Computed values

- MAX-phase Zr2GaC, (10-11)-oriented surface: r²SCAN surface energy per unit area 1.9 J/m^2
- Hg2As3P (space group No. 4), (10-1)-oriented surface: r²SCAN surface energy per unit area 0.3 J/m^2
- CuN3 (space group I41/amd), (310) surface: r2SCAN+rVV10 (remark: perhaps lowered by a distortion) surface energy per unit area 0.2 J/m^2
- TiSe (space group P-6m2), (21-31) surface: r2SCAN+D4 surface energy per unit area 1.2 J/m^2
- K3CuO3 (space group No. 2), (100)-oriented surface: r2SCAN+U surface energy per unit area 0.5 J/m^2
- Ca2LaTaO6 (space group No. 2), (01-1)-oriented surface: r²SCAN surface energy per unit area 1.2 J/m^2
- Mg2InSbSe2 (space group No. 44), (132)-oriented surface: r²SCAN surface energy per unit area 0.5 J/m^2
- TiW3 (space group No. 71), (001)-oriented surface: r²SCAN surface energy per unit area 3.2 J/m^2
- MgZr3N4 (space group No. 139), (100)-oriented surface: r²SCAN surface energy per unit area 1.5 J/m^2
- Zr3Zn3N (space group No. 227), (100)-oriented surface: r²SCAN surface energy per unit area 2.0 J/m^2
- SnS (space group Ama2), (010) surface: r2SCAN+rVV10 surface energy per unit area 0.2 J/m^2
- Sb2TeSe2 (space group No. 62), (201)-oriented surface: r2SCAN+D4 surface energy per unit area 0.2 J/m^2